Calculated properties

The (11-20) surface of SrMgPd2 in R-3m (6.8 Å film) was studied in N12, where its surface energy equals 0.95 J/m².
Within HSE06, the Mg2SiO4 (010) surface in No. 70 (7.0 Å film) is found to have a surface energy of 0.93 J/m².
Within PBEsol, the (110) surface of Hf4ZrCo5 in P4/mmm (6.6 Å film) is found to have a surface energy of 1.88 J/m².
Within r2SCAN, the (001) surface of Pd5Au2Zn2 in C2/m (11.3 Å film) is found to have a surface energy of 1.42 J/m².